Computed values

At the HSE06 level, Cs₂AgCoI₂Cl₄ in C2/m shows a formation energy of -1.19 eV/atom. At the PBEsol level, Mn₄Rh₈Al₃Si (manganese rhodium aluminum silicide) in Pm3̄m shows a magnetic moment of 1.07 μB/atom. According to r2SCAN, In substituting for Ga (site 1 of 4) in La2AgGa10 in C2/m (1 in 40) has a density of states within about 0.4 eV of the Fermi level of 0.279 states/eV per atom. At the r2SCAN+SOC level, the (11-20) surface of CaPtAl2 in R3m (10.8 Å film) shows a theoretical band gap of 0.00 eV. According to SOGGA11, Mg3Y2Cu in R-3m has a density of states within about 0.4 eV of the Fermi level of 0.962 states/eV per atom. At the SCAN+rVV10 level, the (100) surface of BiSb3Te6 in Imm2 (6.5 Å film) (remark: doubtful) shows a density of states within about 0.2 eV of the Fermi level of 0.372 states/eV per atom. At the HSE06 level, the In₂GeS(110) surface in I4̄2d (6.3 Å slab) shows an electron affinity of 3.97 eV. According to r2SCAN, the (101̄0) surface of CaPtGe (calcium platinum germanide) in P6̄2m (18.2 Å slab) has a mean distance to the nearest neighbour of 2.723 Å, a distance between the film's outermost nuclei of 17.21 Å and a shortest distance between two atoms of 2.532 Å.